DFT results

Formula; Symmetry; Method; Bulk elastic modulus [GPa]
InAlBAs3; Cm; r²SCAN; 81
Ta2Nb2C3; R3m; PBEsol; 285
GaAl4As3N2; R3m; PBEsol; 90
BaCaAg2As2; P-3m1; LDA+SOC; 64